When a neutral Ru-on-Mg antisite (site 2 of 3) in RuMg3 (I4/mmm, No. 139) (32-atom simulation cell, Ru-rich chemical potentials) is calculated with DFT-r2SCAN, the E_f is 1.01 eV. We ran DFT-PBEsol on Cd2AgLi3Ge2Se6Te2 (P1, No. 1) and found that its electron effective mass m* is 0.12 m_e. We ran DFT-r2SCAN on In4AgAu15 (P4/mmm, No. 123) and found that its N(E) within ~0.4 eV of EF is 0.312 states/eV per atom. We ran DFT-r2SCAN on a substitutional Cd impurity at the Zn site (next to 2 Au, 6 Mg and 2 Zn) in Zn4Au2Mg3 (C2/m, No. 12) (1 in every 16 substituted) and found that its substitution energy E_sub is 0.21 eV. We ran WC on the (110) face of GaGe2Bi (I-42d, No. 122) (4.2 Å slab) (remark: doubtful: it includes the strain energy of another functional's geometry) and found that its surface energy per unit area is 0.61 J m⁻². When Al2Ru3CoNb4 (C2, No. 5) is calculated with DFT-HSE06, the N(E) within ~0.4 eV of EF is 0.506 states/eV per atom. When a substitutional Ge impurity at the In site in AlIn2Sc3 (P4/mmm, No. 123) (1 in every 8 substituted) is calculated with LAK, the N(E) within ~0.4 eV of EF is 0.730 states/eV per atom. When a substitutional La impurity at the Ta site (site 1 of 2) in 1T'-tantalum ditelluride (C2/m, No. 12) (1 in every 9 substituted) is calculated with HISS, the N(E) within ~0.4 eV of EF is 0.371 states/eV per atom. When a slab cut parallel to the (0001) plane of Co9Nb2Ta (thickness ≈ 12 Å, indices referred to the ordered cell) is calculated with DFT-r2SCAN, the calculated band gap is 0.00 eV. When a neutral As interstitial in As10Te3 (R-3m, No. 166) (52-atom host supercell) is calculated with optB88-vdW, the N(E) within ~0.4 eV of EF is 0.276 states/eV per atom. When Cu2SiGeO6 (Pmm2, No. 25) is calculated with PBEsol+SOC, the N(E) within ~0.4 eV of EF is 0.408 states/eV per atom. When the (100) face of BiBa2 (I4/mmm, No. 139) (7.8 Å slab) is calculated with DFT-r2SCAN, the work function Φ is 2.59 eV. When the (100) face of AlIn3ScN5 (Imm2, No. 44) (5.1 Å slab) is calculated with DFT-r2SCAN (remark: doubtful: the cell's symmetry or starting geometry may have kept it from a lower structure), the VBM depth below vacuum is 4.43 eV. When the (100) surface of WPtAu (P4/nmm) (5.5 Å film) is calculated with BLYP, the work function Φ is 4.69 eV. When a substitutional Na impurity at the Hf site in hafnium germanate (C2/c, No. 15) (1 in every 4 substituted) is calculated with DFT (LDA), the cell spin magnetic moment is 3 μB and the largest local magnetic moment (spin contribution) is 0.644 μB. When La substituting for Sr in Sr2TiTaO6 (Fm-3m) (1 in 8) is calculated with r²SCAN+SOC (remark: doubtful), the substitution energy E_sub is 0.21 eV. We ran SevenNet-l3i5 (machine-learned potential) on W3MnB8 (Pm, No. 6) and found that its polycrystalline transverse sound velocity is 3.471 km s⁻¹ and its Debye temperature from elastic wave velocities is 555.9 K. When the (10-10) face of RuTi4 (R-3m, No. 166) (6.4 Å slab) is calculated with DFT-r2SCAN, the N(E) within ~0.2 eV of EF is 1.355 states/eV per atom. When a substitutional Pd impurity at the Hg site in hexagonal mercury(II) oxide (1 in every 12 substituted) is calculated with vdW-DF3-opt2, the substitution energy E_sub is 1.08 eV. We ran DFT (LDA) on the (001) face of lanthanum scandate (P2_1/m, No. 11) (6.4 Å slab) and found that its VBM depth below vacuum is 5.55 eV. When Pd4Cu3Ga (I4/mmm) is calculated with r²SCAN+SOC, the N(E) within ~0.4 eV of EF is 0.262 states/eV per atom. We ran optB88-vdW on a neutral Sn-on-Pt antisite (site 3 of 4) in Pt9Sn2Bi (P4/mmm) (24-atom cell) and found that its N(E) within ~0.4 eV of EF is 0.634 states/eV per atom. When Al9Pt3Ir3W8Mo (P1, No. 1) is calculated with DFT-r2SCAN, the N(E) within ~0.4 eV of EF is 0.680 states/eV per atom and the Mo3IrPtAl3–W3IrPtAl3 mixing energy (P3 endmembers as reference) is 0.662 meV/atom. We ran SevenNet-0 (machine-learned potential) on the (10-10) surface of HfN (P63/mmc) (13.5 Å film) and found that its surface energy per unit area is 1.95 J m⁻².